DFT results

diamond cubic Si, B on a lattice site next to interstitial Fe, charge +1, spin 2, about Cs symmetry, nucleus: Si with 4 Si at 2.36 to 2.42 Å and 1 Fe at 2.74 Å, 2.74 Å from the atom with the most spin by DFT-HSE06 -> net spin on the atom (in its Voronoi cell) 0.045 electrons, net s spin on the atom (in its PAW sphere) 0.004 electrons, net p spin on the atom (in its PAW sphere) 0.020 electrons, net d spin on the atom (in its PAW sphere) 0.001 electrons
water-solvated [Ru(HO2)2(OH)(H2O)3] complex, octahedral, doublet, ligand bound by 2 O, protonated at O ×2; ligand, in any protonation state: peroxide by B3LYP-D4/C-PCM with 12 explicit outer waters -> mean bond length from Ru to the ligand's O 1.985 Å, mean bond length from Ru to hydroxide 2.001 Å, mean bond length from Ru to water 2.114 Å, number of hydrogen bonds donated to the outer waters 6, number of hydrogen bonds accepted from the outer waters 7
tetragonal (P42/nmc) ZrO2 with Gd on 6.25% of the cation sites and compensating vacancies on 1.56% of the O sites, clamped to the polar phase's (001) plane at -3% biaxial strain, in its own lowest orientation, one quasi-random Zr30Gd2O63 cell by r²SCAN+rVV10 (remark: this method missed its lab check) -> mean static permittivity (at fixed strain) 34.1, static permittivity normal to the film (at fixed strain, with its fourfold axis along the film's normal) 20.4, lowest principal static permittivity (at fixed strain) 20.4, middle principal static permittivity (at fixed strain) 39.8, highest principal static permittivity (at fixed strain) 42.1
the reaction SiH3N(CH3)2* → SiH2N(CH3)2* + H* on Ni/Si-terminated NiSi(111) by rev-vdW-DF2 (remark: this method missed its lab check; the saddle has no imaginary mode on a rigid slab; it probably has a faster way to split; the saddle is mainly another motion than the bond's breaking) -> activation barrier from the adsorbed reactant 0.08 eV, energy of the transition state relative to the gas-phase reactant -1.13 eV
cleavage of the Si–N bond of the silicon nitride cluster model Si(NH2)3-N(SiH3)2 by NH3 in aqueous solution, explicit solvation by 3 further H2O, 1 mol dm⁻³ etchant, by an associative mechanism by PBE0-D3(BJ)/SMD//B3LYP-D4 (remark: this method missed its lab check) -> Gibbs energy of the reactant complex relative to the separated reactants (25 °C) 15.0 kJ/mol, Gibbs energy of the first transition state relative to the separated reactants (Si-O forms and H transfer, 25 °C) 88.0 kJ/mol, Gibbs energy of the first intermediate relative to the separated reactants (adduct, 25 °C) 3.8 kJ/mol, Gibbs energy of the second intermediate relative to the separated reactants (adduct, 25 °C) 64.6 kJ/mol, Gibbs energy of the third transition state relative to the separated reactants (Si-N breaks and H transfer, 25 °C) 112.4 kJ/mol, Gibbs energy of the product complex relative to the separated reactants (25 °C) 23.8 kJ/mol
amorphous phase of In-Ga-Zn-O with 4:1:1 cation stoichiometry, Zn atom (bonded to 4 O; to 5 O without the defect; 3.42 Å from the defect) at interstitial H (charge -1; as a hydroxyl; nearest metals Zn at 2.5 Å, In at 2.8 Å, In at 2.8 Å, Ga at 3.0 Å and Ga at 3.1 Å) by DFT-r2SCAN (remark: such values missed their lab check; a learned potential made the glass; it may ionize in a larger cell; metals trap two of the electrons, and in HSE06 such forms are almost never as stable as charge +1) -> quadrupole coupling C_Q of ⁶⁷Zn -27.5 MHz, field-gradient asymmetry η 0.48
amorphous In-Ga-O with In:Ga = 2:1, O atom (bonded to 4 In; 3.23 Å from the defect) at interstitial H (charge -1; as H on metal; nearest metals In at 1.9 Å, In at 1.9 Å, Ga at 2.5 Å, Ga at 2.6 Å and In at 3.2 Å) by DFT-r2SCAN (remark: not checked against measurements; a learned potential made the glass; usually not the lowest form at this charge; includes a lasting rearrangement of the glass; without the cell's charged background, about 0.2 eV higher per unit of positive charge; with the core hole its sign may differ) -> initial-state O 1s binding-energy shift (relative to its element's mean in the defect-free film) 0.03 eV, initial-state O 1s binding-energy shift (relative to the same atom without the defect) -0.02 eV
gas-phase reaction BMe2(OSiMe3) → BMe2 + OSiMe3 by CCSD(T)//PBE0-D3(BJ) (remark: not checked against measurements) -> bond dissociation enthalpy at 298 K 629.6 kJ/mol
dipolar dissociation (DD) channel e⁻ + CF2Cl → F⁻ + [CFCl]⁺ + e⁻ (gas phase) by B2GP-PLYP-D3(BJ)//ωB97X-D3(BJ) (remark: not checked against measurements) -> thermochemical threshold energy at 0 K 10.63 eV
amorphous Ga-Zn oxide (Ga:Zn = 1:5), O atom (bonded to 4 Zn at 1.91 to 2.05 Å), defect-free, quenched sample 1 by DFT-r2SCAN (remark: such values missed their lab check; a learned potential made the glass) -> quadrupole coupling C_Q of ¹⁷O 1.85 MHz, field-gradient asymmetry η 0.47
amorphous InGaZnO4 (cooled at 270 K/ps), H atom (of a hydroxyl; nearest O at 0.967 and 2.49 Å; its O has Ga at 1.85 Å (which has 4 O), In at 2.21 Å (5 O)) at interstitial H (charge +1; as a hydroxyl; nearest metals Ga at 2.5 Å, In at 2.7 Å, Zn at 3.0 Å, In at 3.2 Å and Ga at 3.6 Å) by HSE06 on r²SCAN geometries (remark: such values missed their lab check, which had only other elements; a learned potential made the glass) -> quadrupole coupling C_Q of ²H 0.296 MHz, field-gradient asymmetry η 0.07
Ru(10-15) surface reaction CpH_ads → Cp_ads + H_ads by rev-vdW-DF2 (remark: this method missed its lab check) -> activation barrier from the adsorbed reactant 0.48 eV, energy of the transition state relative to the gas-phase reactant -2.35 eV
cubic C (Fd-3m), Pd on a lattice site, defects of charge +2 at 1 × 10²⁰ cm⁻³, no scattering by free electrons or holes by PBEsol (partly with r²SCAN force constants) + T-matrix and Boltzmann transport (remark: the same calculation in r2SCAN missed its lab check on dopants that give free carriers; from a small supercell, whose images affect the defect strongly) -> lattice thermal conductivity at 300 K (free paths limited by boundaries to 20 nm) 64.5 W/(m K), lattice thermal conductivity at 300 K (free paths limited by boundaries to 100 nm) 178 W/(m K), lattice thermal conductivity at 300 K (free paths limited by boundaries to 1000 nm) 346 W/(m K)
cubic BP, Y replacing B, charge q = 0, with off-site relaxation of Y, n_def = 1×10²⁰ cm⁻³ by r²SCAN + T-matrix and Boltzmann transport (remark: this method missed its lab check) -> mean phonon-defect scattering rate (1.5 THz) 0.73 ns⁻¹, mean phonon-defect scattering rate (2 THz) 5.4 ns⁻¹, mean phonon-defect scattering rate (3 THz) 72 ns⁻¹, mean phonon-defect scattering rate (4 THz) 110 ns⁻¹, mean phonon-defect scattering rate (6 THz) 130 ns⁻¹, mean phonon-defect scattering rate (8 THz) 170 ns⁻¹
I loss from SiI3N(C(CH3)(NCH(CH3)2))(CH(CH3)2)* to give SiI2N(C(CH3)(NCH(CH3)2))(CH(CH3)2)* + I* on CoSi(100) (Co/Si-terminated) by r²SCAN+rVV10//rev-vdW-DF2 (remark: the same calculation in rev-vdW-DF2 missed its lab check; only an estimate, as no saddle converged; the slab's lower magnetic state isn't used) -> energy of the transition state relative to the gas-phase reactant -2.63 eV
bare Mo(110), Hf atom (bonded to 4 Br, and to 4 Mo of the surface) of intact adsorbed HfBr4, coverage 0.89 per nm² by r²SCAN on r²SCAN+rVV10 geometries (remark: partly dissociated, with a bond stretched by over 18%) -> Bader charge of Hf (ground state) 1.46 e, Bader charge of Hf (with the core hole, counting its charge) 0.97 e, adsorbate's gain of Bader electrons with the core hole (which overstates the charge transfer) 1.34
lone Ag atom on free-standing graphene with a six-atom hole made by deleting a single ring by HSE06+rVV10 on r²SCAN+rVV10 geometries (remark: the same calculation in r2SCAN+rVV10 missed its lab check) -> binding energy (at its deepest site, against the free atom, positive if bound) 4.26 eV, energy relative to an adatom on the pristine sheet (at its deepest site) -4.08 eV
gas-phase dissociative ionization e⁻ + SiH3CH2SiH2Me → SiH3CHSiH2CH3⁺ (rearranged) + H + 2 e⁻, parent molecule: 1,3-disilabutane by B2GP-PLYP-D3(BJ)//ωB97X-D3(BJ) (remark: not checked against measurements) -> thermochemical threshold energy at 0 K 10.08 eV
amorphous Si28B6P4O75 (BPSG, 3 B : 2 P : 14 Si), one Ar atom, min.-energy site, 1 cell, d(center–nearest atom) = 3.09 Å in pristine glass, min. contact d(Ar···O) = 3.17 Å by PBE0-D3(BJ) on r²SCAN+rVV10 geometries (remark: not checked against measurements; the glass is a bond-switching model) -> solution energy (from the free gas, negative if bound) -0.21 eV
hydroxylated (0001) surface of wurtzite-type ZnO, bearing 5.6 bridging OH groups per square nanometre, reaction O-ZnEt* + N2O → O-Zn(OEt)* + N2 (oxidant's insertion; following O-H* + ZnEt2 → O-ZnEt* + C2H6; the grafted Zn is bonded to one O and one OH of the surface), 1.08 nm² surface cell by r²SCAN+rVV10 (remark: not checked against measurements; the polar slab has an unscreened field) -> adsorption energy before reaction (negative if bound) -0.38 eV, reaction energy (from the separated reactants to the separated products) -2.72 eV, reaction energy (from the separated reactants to the adsorbed products, before desorption) -2.91 eV, desorption energy of the gaseous product 0.20 eV
reaction Nb(CH3)3Cl2(g) + 6 SiH3Cl(g) → NbSi2(s) + 3 SiH2Cl2(g) + SiCl2(g) + 9/2 H2(g) + 3 CH4(g) by rev-vdW-DF2 (remark: this method missed its lab check, putting depositions too far uphill) -> electronic reaction energy -3.73 eV, reaction free energy with each gas at 1 bar (200 °C) -5.81 eV, reaction free energy with each gas at 1 bar (300 °C) -6.24 eV, reaction free energy with each gas at 1 bar (400 °C) -6.67 eV
F-covered α-cristobalite SiO2(101) (F coverage = 4.9 nm⁻²), Cl atom (bonded to Hf; one of 4 alike) of intact adsorbed HfCl4, θ = 0.61 nm⁻² by r²SCAN on r²SCAN+rVV10 geometries -> Bader charge of Cl (ground state) -0.56 e, Bader charge of Cl (with the core hole, counting its charge) 0.13 e, adsorbate's gain of Bader electrons with the core hole (which overstates the charge transfer) 0.04, range of the initial-state Cl 2p3/2 shifts over the like atoms (highest less lowest) 0.13 eV
tetragonal Ge2Ni2Y (I4/mmm), r2SCAN lattice parameters and atomic positions by LAK + Boltzmann transport with a constant mean free path (remark: the same calculation in r2SCAN missed its lab check) -> apparent carrier density from the size of the mean Hall coefficient at 295 K 18.9 ×10²² cm⁻³, Hall mobility at 295 K per nm of mean free path 0.296 cm²/(V s)
substitutional Ta_Hf defect at the (010) 180° domain wall of Pca2_1 HfO2, DW type: tetragonal pattern conserved with no polar-layer offset, charge: +1, defect position in nonpolar parent cell: (0, 0, 0), DW area per defect: 53 Å² by LDA on r²SCAN+rVV10 geometries (remark: not checked against measurements; uncorrected for its images' field, which can attract the wall) -> binding energy to the wall (positive if they attract) 0.182 eV, size of its energy difference between the two domains 0.002 eV